Formula	Symmetry	Case	Method	Remark	Fermi velocity averaged over the Fermi surface [×10⁵ m/s]
LaAuSn	P6₃mc	r2SCAN lattice parameters and atomic positions	DFT-PBEsol	its Fermi surface is small, so slight doping could change this greatly	3.91
B2 MgAu	Pm-3m	r2SCAN structure	r²SCAN with spin–orbit coupling	-	14.1